Computed values

Within SCAN, orthorhombic B2 Fe1 Ni1 (Pmn2_1) is found to have a density of states within about 0.4 eV of the Fermi level of 0.394 states/eV per atom. Within rVV10, a sheet of In5GaSe6 (Cm) (2 layers) (remark: doubtful) is found to have an electron affinity of 4.94 eV. Tin-site iron (FeSn) in tetragonal Ge1 Se4 Sn1 (I-4) (1-in-5 replacement) was studied in PBE, where its substitution energy equals 1.30 eV. Within SCAN, hexagonal Br3 Cs1 V1 (P6_3/mmc) (remark: not the ground state) is found to have a net magnetic moment of 0.60 μB/atom. Within PBEsol, trigonal C6 Ge1 Sn5 (P31m) (remark: doubtful) is found to have a mean electronic relative permittivity of 9.470 and a long-wavelength refractive index (mean over directions) of 3.077. Within PBE, rhombohedral Cl2 Cs1 O6 Rb1 (R3m) is found to have a density of 3.048 g/cm³, a mean distance to the nearest neighbour of 1.840 Å, a lattice constant a of 6.239 Å, a mean distance from Rb to its 9 nearest neighbours of 3.191 Å and a mean distance from Cs to its 9 nearest neighbours of 3.258 Å. Within PBEsol, a (11-20) slab of hexagonal tungsten dinitride (WN2) (P6_3/mmc) (t_film = 8.7 Å) is found to have a surface energy of 3.68 J/m2. Within optB88-vdW, a (100) slab of monoclinic cadmium metastannate (CdSnO3) (C2/m) (t_film = 11.6 Å) is found to have an ionization energy of 7.02 eV. HfSTe (P3m1) was studied in PBE+D3(BJ), where its density of states within about 0.2 eV of the Fermi level equals 0.228 states/eV per atom and its mean Fermi velocity equals 3.881 10⁵ m/s. Within r2SCAN+rVV10, a (11-20) slab of rhombohedral C1 Si6 Sn1 (R3m) (t_film = 3.7 Å) is found to have an electron affinity of 4.61 eV. A neutral Hf vacancy in HfO2 (P42/nmc) (48-atom cell) was studied in PBE, where its net spin moment of the cell equals 4 μB and its largest spin moment on one atom equals 0.515 μB. A neutral vacant silicon site (VSi) (7-fold site) in rhombohedral Fe1 Pd1 Si4 (R-3m) (simulation box of 24 atoms) was studied in r²SCAN, where its density of states within about 0.4 eV of the Fermi level equals 0.432 states/eV per atom. Within PBE, a (100) slab of monoclinic tungsten diphosphide (t_film = 3.7 Å) is found to have a mean distance to the nearest neighbour of 2.438 Å, a distance between the film's outermost nuclei of 1.939 Å and a shortest distance between two atoms of 2.434 Å. Within PBEsol, a (11-20) slab of trigonal Ag1 Ga1 Se1 Te1 (P3m1) (t_film = 7.7 Å) is found to have a mean distance to the nearest neighbour of 2.491 Å, a distance between the film's outermost nuclei of 7.886 Å and a shortest distance between two atoms of 2.444 Å. wurtzite tin carbide was studied in PET-OMat-S (machine-learned potential), where its formation energy equals 0.74 eV/atom. Within PET-OMat-S (machine-learned potential), orthorhombic Co1 Ni1 Si1 (Pmn2_1) is found to have a volume of 10.8 Å³/atom. tetragonal Cs2 I1 N1 O8 (I-4m2) was studied in MACE-MPA-0 (machine-learned potential), where its formation energy equals -0.69 eV/atom. A (10-10) slab of WZ aluminum arsenide (t_film = 13.9 Å) was studied in HSE06, where its electron affinity equals 3.60 eV. In the lab, AlAs (F-43m) shows an electron affinity of 3.5 eV (approximate value). A (001) slab of beta-GaAlO3 (t_film = 11.1 Å) was studied in PBE, where its ionization energy equals 6.79 eV. An isolated sheet of C1 I1 Y1 was studied in PBEsol, where its work function equals 4.46 eV. Within PBEsol, a (100) slab of orthorhombic Ni1 Pt1 Si2 (Pmn2_1) (t_film = 5.2 Å) is found to have a surface energy of 1.86 J/m2. Within MACE-MPA-0 (machine-learned potential), neutral yttrium on the scandium site (YSc) (site 2 of 2) in trigonal Al1 N6 Sc2 Y3 (P3m1) (36-atom cell, μ_i = μ_i(pure element)) is found to have a formation energy of 0.63 eV. An isolated sheet of trigonal S1 Se1 W1 (P-3m1) (2 ML) was studied in PBE+D3(BJ), where its mean distance to the nearest neighbour equals 2.455 Å, its height between the outermost atoms equals 9.582 Å and its mean spacing of the layers equals 6.377 Å. A neutral Ga vacancy (site 1 of 2) in β-Ga2Se3 (Cc) (30-atom cell, Se-rich) was studied in PBEsol, where its formation energy equals 1.49 eV. Within PBE+D3(BJ), a (001) slab of monoclinic Be1 Hg2 Zn1 (P2_1) (t_film = 12.6 Å) (remark: doubtful: it includes the strain energy of another functional's geometry) is found to have a surface energy of 0.86 J/m2. Within PBEsol, a neutral O vacancy (site 1 of 6) in Be5ZnO6 (Cm) (36-atom cell, from the pure elements) (remark: doubtful: it includes the strain energy of another functional's geometry) is found to have a formation energy of 7.56 eV. Within PBE, a neutral vacant aluminum site (VAl) (site 2 of 2) in monoclinic Al3 Ga1 In2 P6 (Cm) (simulation box of 36 atoms) (remark: doubtful: the moment doesn't fit the electron count, so bands are partly filled on this k-mesh) is found to have a calculated widest gap near the Fermi level of 1.276 eV and a calculated gap between filled and empty levels of 0.000 eV. Within r²SCAN, an isolated sheet of hexagonal Mo1 Se1 Te1 (P6_3mc) (1 ML) is found to have a hole mass (harmonic mean over directions) of 0.758 m_e. Within LDA, HfSiC2 (P3m1) is found to have an elastic constant C13 of 140.4 GPa, an elastic constant C33 of 246.3 GPa, an elastic constant C44 of 45.94 GPa, a Poisson's ratio (Hill average) of 0.341, a longitudinal speed of sound in a polycrystal of 5.938 km/s and a transverse speed of sound in a polycrystal of 2.916 km/s. rhombohedral As1 B2 Sb1 (R3m) was studied in LDA, where its formation energy equals 0.22 eV/atom. CsCdI2Br (P4/mmm) was studied in HSE06 (remark: doubtful: it includes the strain energy of another functional's geometry), where its energy of mixing from CsCdBr3 and CsCdI3 in the Pm-3m structure equals 5.358 meV/atom. Within PBE+D3(BJ), an isolated sheet of monoclinic Cu1 I8 Ni3 (C2/m) (1 ML) is found to have a mean distance to the nearest neighbour of 2.699 Å, a height between the outermost atoms of 3.368 Å, a lattice constant a of 3.855 Å and a lattice constant b of 13.60 Å.